DFT results

ZnAlSbTe in Cc; an optimally tuned hybrid with spin-orbit coupling; calculated band gap 2.07 eV
jarosite (KFe$_{3}$(SO$_{4}$)$_{2}$(OH)$_{6}$); r²SCAN+U; bulk modulus 54 GPa